Simulation summary

formula, case, functional, remark, lower limit of log10 r_uptake(W(110)) − log10 r_uptake(SiO2) at 150 °C, lower limit of log10 r_uptake(W(110)) − log10 r_uptake(SiO2) at 250 °C, lower limit of log10 r_uptake(W(110)) − log10 r_uptake(SiO2) at 350 °C, "maximum log10 ratio of uptake rates, W(110) over SiO2, at 150 °C (upper bound)", "maximum log10 ratio of uptake rates, W(110) over SiO2, at 250 °C (upper bound)", "maximum log10 ratio of uptake rates, W(110) over SiO2, at 350 °C (upper bound)"
clean W(110) compared with amorphous SiO2 with an OH density of 4.1 nm⁻², "initial uptake of bis(cyclopentadienyl)dimethylhafnium after the inhibitor bis(dimethylamino)dimethylsilane (100 Pa; a full layer wherever it stays), P_prec = 10 Pa", transition-state theory on r²SCAN+rVV10 (no better than guessing on published processes), "this method missed its lab check on sticking probabilities; first steps on ideal surfaces, not a film's selectivity; one patch of a glass that a learned potential made; the limits are for a further step that takes 1 s or no time; the slab has a lower form; this approach missed its lab check on selectivity; uptake on SiO2 is rough; uptake on W(110) is rough", -13.5, -13.6, -13.7, -7.2, -6.1, -5.4